* MnSb2F12 (space group #2): PBEsol+U high-frequency dielectric constant 2.14, ionic dielectric constant 2.32, n 1.46, optical anisotropy Δn 0.021, below-bandgap Fresnel reflectance 0.035, clamped-ion polarisability 15.2 Å³ per formula unit
* LaGaP2O8 (space group #147): HSE06 hybrid DFT high-frequency dielectric constant 3.08, n 1.75, optical anisotropy Δn 0.005, below-bandgap Fresnel reflectance 0.075, clamped-ion polarisability 13.9 Å³ per formula unit
* BaPdF5 (space group C2/c): HSE06 hybrid DFT high-frequency dielectric constant 3.36, n 1.83, optical anisotropy Δn 0.535, below-bandgap Fresnel reflectance 0.087, clamped-ion polarisability 10.8 Å³ per formula unit
* lead iron fluoride (Pb3Fe2F12) (space group #2): r2SCAN+U and HSE06 high-frequency dielectric constant 2.97, ionic dielectric constant 19.0, n 1.72, optical anisotropy Δn 0.031, below-bandgap Fresnel reflectance 0.071, clamped-ion polarisability 22.7 Å³ per formula unit
* scandium selenide (ScSe2) (space group #2): r2SCAN and r2SCAN+rVV10 high-frequency dielectric constant 8.74, ionic dielectric constant 6.88, n 2.96, optical anisotropy Δn 0.772, below-bandgap Fresnel reflectance 0.244, clamped-ion polarisability 13.0 Å³ per formula unit
* barium hafnium fluoride (BaHfF6) (space group #67): r2SCAN meta-GGA (remark: has imaginary modes) high-frequency dielectric constant 2.41, ionic dielectric constant 7.57, n 1.55, optical anisotropy Δn 0.018, below-bandgap Fresnel reflectance 0.047, clamped-ion polarisability 9.06 Å³ per formula unit
* Ag2BaGeSe2S2 (space group #5): r2SCAN and r2SCAN+rVV10 high-frequency dielectric constant 6.55, ionic dielectric constant 5.19, n 2.56, optical anisotropy Δn 0.231, below-bandgap Fresnel reflectance 0.192, clamped-ion polarisability 30.7 Å³ per formula unit
* MoW3Se2S6 (space group #187): r2SCAN and r2SCAN+rVV10 high-frequency dielectric constant 11.3, ionic dielectric constant 0.07, n 3.36, optical anisotropy Δn 1.346, below-bandgap Fresnel reflectance 0.293, clamped-ion polarisability 41.5 Å³ per formula unit
* InSb3F18 (space group #165): HSE06 hybrid DFT high-frequency dielectric constant 2.14, n 1.46, optical anisotropy Δn 0.001, below-bandgap Fresnel reflectance 0.035, clamped-ion polarisability 19.3 Å³ per formula unit
* ZnMnIn2F6 (space group Fm-3m): HSE06 hybrid DFT high-frequency dielectric constant 3.46, n 1.86, optical anisotropy Δn 0.000, below-bandgap Fresnel reflectance 0.091, clamped-ion polarisability 15.7 Å³ per formula unit
* YAsO3 (space group R3m): r2SCAN meta-GGA high-frequency dielectric constant 3.23, ionic dielectric constant 3.79, n 1.80, optical anisotropy Δn 0.080, below-bandgap Fresnel reflectance 0.081, clamped-ion polarisability 8.84 Å³ per formula unit
* Th-Bi compound Th3Bi4 (space group #220): HSE06 hybrid DFT high-frequency dielectric constant 29.6, n 5.44, optical anisotropy Δn 0.000, below-bandgap Fresnel reflectance 0.475, clamped-ion polarisability 48.0 Å³ per formula unit